Computed values

Task: estimate the optB88-vdW on rev-vdW-DF2 geometries result for an ordered monolayer of the thiol C8H18S (R-SH → RS* + ½ H2, R = octyl) on bare CoSi2(111), ending in a Si-Co-Si trilayer (coverage 3.28 molecules nm⁻², 2 per surface cell) (remark: not checked against measurements; noisy by about 0.05 eV).
Answer: work function of the uncoated surface 5.31 eV

Q: What does harmonic transition-state theory on RPBE//rev-vdW-DF2 give for the transfer of hfac from adsorbed Ru(hfac)(CO)₂ to the Ru(0001) surface to leave adsorbed Ru(CO)₂ (hfac: hexafluoroacetylacetonate) (remark: a ligand is bound by another atom than usual; the saddle has no imaginary mode on a rigid slab; the barrier may be too low, as DFT didn't follow the whole path)?
A: The log10 of the backward rate constant in s⁻¹ (300 °C, per site at unit coverages) is 9.6.

Q: What does HISS give for O interstitial in amorphous InGaZnO₄ (at a site where it rests at charge 0 as a peroxide ion, with O bonded to Ga at 2.05 Å, and O bonded to In at 2.15 Å, In at 2.21 Å, In at 2.65 Å) (remark: a learned potential made the glass; not checked against measurements, and a related check on crystals missed; a single hole may be bound too weakly; one site in one model; includes a lasting rearrangement of the glass)?
A: The transition level below conduction band (-1/-2) is 1.83 eV and the transition level above valence band (-1/-2) is 1.60 eV.

Q: What does harmonic transition-state theory on r2SCAN+rVV10//rev-vdW-DF2 give for SiH₃N(CH₃)₂* dissociation to N(CH₃)₂* and SiH₃* on the Si-terminated Mo₃Si(110) surface at a precoverage of 7.4 Br nm⁻² (1.35 nm² of surface per periodic cell) (remark: the same calculation in rev-vdW-DF2 missed its lab check on clean surfaces' barriers; may be too fast, as any rise to the separated fragments isn't counted)?
A: The log10 of the forward rate constant in s⁻¹ (200 °C) is -25.8, the log10 of the forward rate constant in s⁻¹ (300 °C) is -19.7, the log10 of the forward rate constant in s⁻¹ (400 °C) is -15.4 and the log10 of the reaction probability per collision from the gas (300 °C, if the layer doesn't block it) is -32.4.

Task: estimate the harmonic transition-state theory on RPBE//rev-vdW-DF2 result for the reaction Ir(Me-amd)(CO)2* → Ir(CO)2* + Me-amd* on Ir(111) precovered with 7.4 O per nm² (1.61 nm² cell, Me-amd: N,N'-dimethylacetamidinate) (remark: DFT didn't follow the whole path; may be too fast, as any rise to the separated fragments isn't counted).
Answer: log10 of the reaction probability per collision from the gas (300 °C, if the layer doesn't block it) -20.7

Task: estimate the r2SCAN+rVV10 result for polar o-Hf₀.₅Zr₀.₅O₂ with 3.12% of the cations replaced by Be and 1.56% of the O sites left vacant as compensation ((111) film, 0% biaxial strain, Zr₁₆Hf₁₅BeO₆₃ SQS cell, homogeneous polarization switching via Pbcm with O crossing the cation planes) (remark: this method missed its lab check; real films switch at far lower fields).
Answer: intrinsic coercive field from the path's steepest slope (forward) 14.5 MV/cm and intrinsic coercive field from the path's steepest slope (backward) 14.6 MV/cm

Q: What does DD-PBE0 on r2SCAN geometries give for interstitial In in amorphous La₂O₃ (q = +2, midgap Fermi level, mean over the most stable site in each supercell) (remark: not checked against measurements; a learned potential made the glass; an electronic state is unsure; the glass settled further in some cells; this method may prefer other sites)?
A: The solution energy (against a free In atom) is -2.08 eV.

Task: estimate the hybrid DFT (HSE06) result for a Sr_{Zr} center in ordered Hf₀.₅Zr₀.₅O₂ (P1̄) (atomically ordered alloy) (remark: a further charge may be stable).
Answer: highest stable charge 1 e and lowest stable charge -2 e

Q: What does binary-encounter-Bethe (BEB) theory on G0W0 levels//ωB97X-D3(BJ) give for gaseous AlFBr (name: bromofluoroaluminium) (remark: not checked against measurements)?
A: The electron energy at the peak of the ionization cross section is 67 eV.

Q: What does rev-vdW-DF2//r2SCAN+rVV10 give for CO₂ adsorbed on aminated monoclinic HfO₂ (001) with surface densities of 3.8 bridging NH₂ and 3.8 bridging OH per nm² (intact molecule, surface coverage 0.95 nm^-2) (remark: not checked against measurements; the surface is metastable, as it has a lower form; at best metastable, as a reacted form is lower in r2SCAN+rVV10)?
A: The adsorption energy (negative if bound) is -0.25 eV.

Task: estimate the r2SCAN+rVV10 result for a free-standing (001) slab of polar orthorhombic (Pca21) ZrO₂ with 6 cation layers (c-axis polarization, (1×2) surface cell, passivated with 2 OH⁻ at the positive polar face and 2 H⁺ at the negative polar face, 1 Y on Zr sites plus 1 H interstitials in a 53 Å² cell, dopants in the top cation layer at the positive polar face) (remark: not checked against measurements; includes a lasting rearrangement of the host).
Answer: mean change on doping in the bond vectors of cation layer 1 (counted from the polarization's positive face) 0.21 Å, mean change on doping in the bond vectors of cation layer 2 (counted from the polarization's positive face) 0.10 Å, mean change on doping in the bond vectors of cation layer 3 (counted from the polarization's positive face) 0.04 Å, mean change on doping in the bond vectors of cation layer 4 (counted from the polarization's positive face) 0.01 Å, mean change on doping in the bond vectors of cation layer 5 (counted from the polarization's positive face) 0.01 Å and mean change on doping in the bond vectors of cation layer 6 (counted from the polarization's positive face) 0.00 Å

Q: What does ωB97M-V/SMD//B3LYP-D4 give for the aqueous cleavage of the Ge-Ge bond of Ge(OH)2-Ge on an edge of a ten-atom cage cut from germanium and capped with H, as on a (100) face (a cluster model of germanium) by HF2⁻ (3 further explicit waters, etchant at 1 mol/L, associative path) (remark: this method missed its lab check; the change with temperature is unreliable; ωB97M-V's barriers for Ge and SiGe are far above those from measured etch rates)?
A: The Gibbs energy barrier at 80 °C (largest rise from the reactants or any minimum reached first) is 127.0 kJ/mol and the log10 of the Eyring rate per bond in s⁻¹ (80 °C, 1 mol/L of etchant) is -5.9.

Task: estimate the ωB97M-V/SMD//B3LYP-D4 result for the oxidation of the Ge–Si bond in Ge(SiH₃)(OH)₂-SiH₃ (a cluster model of SiGe) by aqueous H₂O₂ in the presence of HCl (3 further explicit waters, etchant at 1 mol/L, its parts already together, a second alternative to the lowest path found, multistep oxidation) (remark: this method missed its lab check; ωB97M-V's barriers for Ge and SiGe are far above those from measured etch rates).
Answer: Gibbs energy barrier at 25 °C (largest rise from the reactants or any minimum reached first) 91.8 kJ/mol

Task: estimate the HSE06 ΔSCF on r2SCAN geometries result for Sr on Zr's site next to Ta on Zr's site in monoclinic ZrO2 (P21/c) (charge -1, atom: Ta with 7 O at 1.91 to 2.25 Å, part of the defect) (remark: such values missed their lab check, which had only other elements; the frozen core may make Ta's shifts 10 to 20% too large).
Answer: core-level Ta 4f binding-energy shift (relative to Ta on Zr's site at charge +1) -0.56 eV

Task: estimate the DFT (r2SCAN) result for an O atom (bonded to 3 In and 1 Zn; 3.97 Å from the defect) at an O vacancy with one H 3.7 Å away (charge -1; as H on metal; the missing O was bonded to 3 In; the metals nearest to the vacant site are In at 1.9 Å, In at 2.0 Å, In at 2.4 Å, In at 2.7 Å and Zn at 4.0 Å) in amorphous In-Zn oxide (In:Zn = 5:1) (remark: such values missed their lab check; a learned potential made the glass; the structure isn't a minimum in HSE06; it may ionize in a larger cell; metals trap two of the electrons, and in HSE06 such forms are almost never as stable as charge +1; the sign means little, as η is near 1).
Answer: quadrupole coupling C_Q of ¹⁷O -1.72 MHz and field-gradient asymmetry η 0.94

Task: estimate the r2SCAN+rVV10 result for O₃ on clean IrO₂(110) (intact molecule, surface coverage 0.83 nm^-2) (remark: the thin slab distorts).
Answer: deformation energy of the surface 0.50 eV, deformation energy of the adsorbate 1.10 eV, interaction energy of the deformed adsorbate and surface -5.49 eV, nonlocal dispersion term of the adsorption energy -0.28 eV, zero-point energy change on adsorption 0.03 eV and highest harmonic wavenumber of the adsorbate 856 cm-1